PBEsol (partly with r2SCAN force constants) + T-matrix and Boltzmann transport run on 4H-SiC [P63mc], Cd on Si's site, 4H polytype, hexagonal (h) Si site, charge +1, 3 unpaired electrons, no free-carrier scattering, 1e20 defects/cm³, averaged over directions (remark: the same calculation in r2SCAN missed its lab check on dopants that give free carriers; the defect's scattering is probably a little low; leaves out scattering by the defect's spin or reorientation; from a small supercell, whose images affect the defect strongly; sensitive to a small gap between the defect's levels) finished: lattice thermal conductivity κL at 300 K for a boundary mean free path of 20 nm = 24.3 W m⁻¹ K⁻¹, lattice thermal conductivity κL at 300 K for a boundary mean free path of 100 nm = 50.5 W m⁻¹ K⁻¹, lattice thermal conductivity κL at 300 K for a boundary mean free path of 1000 nm = 80.5 W m⁻¹ K⁻¹
HSE06 (partly with r2SCAN force constants) + T-matrix and Boltzmann transport run on indium gallium zinc oxide [R3m], N at the O position, ordered cell, site: O, coordination: 3 Ga + 1 Zn, charge: 0, unpaired electrons: 1, defect conc.: 1E+20 cm-3 (remark: the same calculation in r2SCAN missed its lab check; leaves out scattering by the defect's spin or reorientation; the real, disordered material conducts heat much less well) finished: c-axis lattice thermal conductivity κL at 300 K = 17.6 W m⁻¹ K⁻¹
r2SCAN + T-matrix and Boltzmann transport run on monoclinic gallium(III) oxide, Na at the Ga position, octahedral Ga site, neutral charge state, defect concentration 1 × 10²⁰ cm⁻³, lattice parameters b < c < a (remark: this method missed its lab check; rough, as an atom is too loosely held to be harmonic) finished: lattice thermal conductivity along the a axis at 300 K = 7.60 W m⁻¹ K⁻¹, phonon thermal conductivity in the b direction at 300 K = 14.1 W m⁻¹ K⁻¹, lattice thermal conductivity perpendicular to the ab plane at 300 K = 10.1 W m⁻¹ K⁻¹